Computed values

crystal & space group & functional & refractive index & refractive index anisotropy (Δn) \\
\hline
BaGeN$_2$ & Cmce & r2SCAN, of the electrons alone, at long wavelengths & 2.308 & 0.094 \\